Computed values

InAlS3 [P63/mmc], -0.5% uniaxial strain along [11-20]
functional: LDA
total energy per atom referenced to zero strain: 0.103 meV atom⁻¹
uniaxial stress (tension positive): -0.332 GPa

yttrium orthoaluminate [R-3c], uniaxial strain ε = -3.6% along [0001]
functional: MS2
total energy per atom referenced to zero strain: 15.46 meV atom⁻¹
uniaxial stress (tension positive): -13.96 GPa

GaAlN2 [P3m1], -1.6% biaxial strain in the (0001) plane
functional: PBE
total energy per atom referenced to zero strain: 8.062 meV atom⁻¹
avg. in-plane stress (+ = tension): -7.284 GPa

ClCu3S3Te [R3m], sheared by +4.5% between the [1-100] and [11-20] axes
functional: PET-OMat-S (machine-learned potential)
total energy per atom referenced to zero strain: 3.069 meV atom⁻¹
shear component of the stress tensor: 1.015 GPa

silicon [C2/m], uniaxial strain ε = +3.6% along [100]
functional: Tersoff (force field)
total energy per atom referenced to zero strain: 8.745 meV atom⁻¹
uniaxial stress (tension positive): 3.733 GPa

Co3Fe4Rh [P4/mmm], (001) in-plane biaxial strain of -2.4%
functional: MACE-MPA-0 (machine-learned potential)
total energy per atom referenced to zero strain: 10.19 meV atom⁻¹
avg. in-plane stress (+ = tension): -5.082 GPa

CN3Nb4 [Cmmm], sheared by +1.5% between the [001] and [100] axes
functional: MACE-MPA-0 (machine-learned potential)
total energy per atom referenced to zero strain: 0.179 meV atom⁻¹
shear component of the stress tensor: 0.807 GPa

α-lithium aluminum oxide, (0001) in-plane biaxial strain of +2.4%
functional: PBEsol+D3
total energy per atom referenced to zero strain: 13.48 meV atom⁻¹
avg. in-plane stress (+ = tension): 10.80 GPa

SnGeSb2Te5 [R3m], -3.6% biaxial strain in the (0001) plane, other dimensions held
functional: rev-vdW-DF2
total energy per atom referenced to zero strain: 24.47 meV atom⁻¹
avg. in-plane stress (+ = tension): -3.495 GPa

ZnS [P63mc], +3% biaxial strain in the (0001) plane
functional: Stillinger-Weber (force field)
total energy per atom referenced to zero strain: 10.41 meV atom⁻¹
avg. in-plane stress (+ = tension): 3.038 GPa

Co3Te4 [Fd-3m], +1% biaxial strain in the (001) plane
functional: SevenNet-l3i5 (machine-learned potential)
total energy per atom referenced to zero strain: 1.841 meV atom⁻¹
avg. in-plane stress (+ = tension): 1.391 GPa

Si2N2O [Cmc21], -1% biaxial strain in the (010) plane
functional: PET-OMat-S (machine-learned potential)
total energy per atom referenced to zero strain: 2.686 meV atom⁻¹
avg. in-plane stress (+ = tension): -3.400 GPa